Calculated properties

When Zn2GeSiSb3As in P1, #1 is calculated with MACE-MPA-0 (machine-learned potential), the bulk modulus is 51 GPa.
When Al4P3N in Pm-3m, #221 is calculated with PBEsol, the bulk modulus is 124 GPa.
We ran HSE06 on PtMoNbTi in F-43m, #216 and found that its bulk modulus is 227 GPa.
When Y6Zn3HgIn2 in I4mm is calculated with PBEsol, the bulk modulus is 68 GPa.
We ran PET-OMAD-S (machine-learned potential) on PbGeO4 in P-421m, #113 and found that its bulk modulus is 163 GPa.
We ran HSE06 on Ca2HgNP in P4/mmm and found that its bulk modulus is 74 GPa.
We ran HSE12s on ZnNiCaSi2 in I-4m2, #119 and found that its bulk modulus is 96 GPa.
We ran r2SCAN on Mg3S2Se in Immm, #71 and found that its bulk modulus is 76 GPa.